Simulation summary

Calculations on N-for-O substitution in the TiN(001)/a-Al2O3/TiN(001) stack (2.1 Å from the electrode's outer plane at interface 1, at a site bonded to 3 Al + 1 Ti, 8.6×10¹³ per cm²) with DFT (PBEsol) (remark: one site in one model; includes a wider rearrangement of the stack; not checked against measurements) yield an E_form (E_F = electrode Fermi level, μ referenced to molecular N2 and O2) of 2.84 eV.